DFT results

Within r2SCAN, RuAsO4 [I41md, tetragonal] is found to have an E_f of -1.18 eV atom⁻¹.

Mg6Au5Sn [Immm, orthorhombic] was studied in r2SCAN, where its E_f equals -0.51 eV atom⁻¹.

NbV2Mo6 [P-1] was studied in r2SCAN, where its E_f equals -0.07 eV atom⁻¹.

Y2Fe7B3 [P6/mmm, hexagonal] was studied in r2SCAN, where its E_f equals -0.21 eV atom⁻¹.